First-principles data

At the transition-state theory on rev-vdW-DF2//r²SCAN+rVV10 level, the reaction O-H* + MoO2Br2 → O-MoO2Br* + HBr at a full inhibitor layer of acetic acid (bound by AcOH + OH* → C2H3O2* + H2O; 3.4 per nm²) on amorphous SiO$_{2}$ surface bearing 4.1 OH groups per nm² (1.45 nm² slab cell, gas phase at 10 Pa) (remark: not checked against measurements; one patch of a glass that a learned potential made; the slab has a lower form; with estimated vibrations) shows a log₁₀ of the net reaction rate per surface site (s⁻¹) at 250 °C, side reactions ignored of -8.6, a log₁₀ of the net reaction rate per surface site (s⁻¹) at 400 °C, side reactions ignored of -6.9 and a log₁₀ of the net reaction rate per surface site (s⁻¹) at 550 °C, side reactions ignored of -5.8.

According to transition-state theory on r²SCAN+rVV10, the reaction [C5H9O2]* + Ru(tmm)(CO)3 → [C5H9O2]Ru(tmm)(CO)2* + CO (Ru(tmm)(CO)3 = tricarbonyl(trimethylenemethane)ruthenium) at a full inhibitor layer of pivalic acid (bound by tBuCOOH → C5H9O2* + ½ H2; 3.8 per nm²) on clean ruthenium (0001) surface (1.57 nm² slab cell, gas phase at 10 Pa) (remark: not checked against measurements; from a constrained structure, not a true saddle; the final products' energy is unknown; with estimated vibrations) has a log₁₀ of the net reaction rate per surface site (s⁻¹) at 150 °C, side reactions ignored of -36.3, a log₁₀ of the net reaction rate per surface site (s⁻¹) at 250 °C, side reactions ignored of -29.6 and a log₁₀ of the net reaction rate per surface site (s⁻¹) at 350 °C, side reactions ignored of -25.0.

At the transition-state theory on rev-vdW-DF2//r²SCAN+rVV10 level, the reaction [C4H8O]* + Ru(tmm)(CO)3 → [C4H8O]Ru(tmm)(CO)2* + CO (Ru(tmm)(CO)3 = tricarbonyl(trimethylenemethane)ruthenium) at a full inhibitor layer of butanal (bound by butanal → C4H8O*; 0.9 per nm²) on amorphous Si$_{3}$N$_{4}$ film surface with NH$_{2}$ and NH site densities of 4.3 and 4.3 nm⁻², respectively (1.16 nm² slab cell, gas phase at 10 Pa) (remark: not checked against measurements; a spectator ligand has slipped on or left its metal; its edge-sharing tetrahedra may be unusually reactive; one patch of a glass that a learned potential made; the slab has a lower form; with estimated vibrations) shows a log₁₀ of the net reaction rate per surface site (s⁻¹) at 150 °C, side reactions ignored of -28.5, a log₁₀ of the net reaction rate per surface site (s⁻¹) at 250 °C, side reactions ignored of -23.1 and a log₁₀ of the net reaction rate per surface site (s⁻¹) at 350 °C, side reactions ignored of -19.4.

At the transition-state theory on HSE06-D3(BJ)//r²SCAN+rVV10 level, the reaction OH* + BuCCH → C6H9* + H2O (BuCCH = 1-hexyne) on amorphous Al$_{2}$O$_{3}$ surface bearing 7.2 OH groups per nm² (1.11 nm² slab cell, gas phase at 10 Pa) (remark: r2SCAN+rVV10 missed its lab check on sticking probabilities; includes a surface proton's move; one patch of a glass that a learned potential made; the slab has a lower form) shows a log₁₀ of the net reaction rate per surface site (s⁻¹) at 150 °C, side reactions ignored of -10.9, a log₁₀ of the net reaction rate per surface site (s⁻¹) at 250 °C, side reactions ignored of -8.4, a log₁₀ of the net reaction rate per surface site (s⁻¹) at 350 °C, side reactions ignored of -6.7 and a log₁₀ of the net reaction rate per surface site (s⁻¹) at 450 °C, side reactions ignored of -5.5.

At the transition-state theory on r²SCAN+rVV10 level, the reaction MoO2Cl2 → MoO2Cl* + Cl* at a full inhibitor layer of butanethiol (bound by BuSH → C4H9S* + H*; 0.8 per nm²) on clean amorphous HfO$_{2}$ (1.19 nm² slab cell, gas phase at 10 Pa) (remark: not checked against measurements; an unconfirmed saddle; one patch of a glass that a learned potential made; the product can fall back, so it assumes a further step that takes 1 s; with estimated vibrations) shows a log₁₀ of the net reaction rate per surface site (s⁻¹) at 250 °C, side reactions ignored of -0.1, a log₁₀ of the net reaction rate per surface site (s⁻¹) at 400 °C, side reactions ignored of 0.2 and a log₁₀ of the net reaction rate per surface site (s⁻¹) at 550 °C, side reactions ignored of 0.3.